Simulation summary

We ran PBEsol on an isolated Pd adatom at the A-type step (square microfacet) of Ti(0001) and found that its distance to the nearest Ti atom (at the step's foot) is 2.54 Å and its magnitude of its Hirshfeld spin moment (at the step's foot) is 0.00 μB.